{"compound": "Si→Ti substitution at the coincident-site-lattice interface of C54 TiSi₂(001) and TiN(111) with N termination", "system": "interfacial area of 1.38 nm² per antisite, 7:19 surface-cell matching, rotated 4.2°, strains of -3.1% and -3.6% applied to TiN, a the shortest and c the longest lattice axis", "method": "DFT (PBEsol)", "remark": "the same calculation in r2SCAN missed its lab check; an idealized interface, with no sites tried inside the TiN; the fracture surfaces are metastable; the conductor would break within itself first", "Rice-Wang change in the work of separation per antisite atom (negative if embrittling) (antisite atom on the TiSi2 fracture surface) [eV]": 1.71}